Simulation summary

1. rhombohedral V2WC2 [R3m]: PBEsol (remark: without LO-TO splitting) highest zone-center phonon frequency 715 cm⁻¹
2. tetragonal Ag2CdI4 (silver tetraiodocadmate) [I-42m]: BEEF-vdW (remark: without LO-TO splitting) highest zone-center phonon frequency 127 cm⁻¹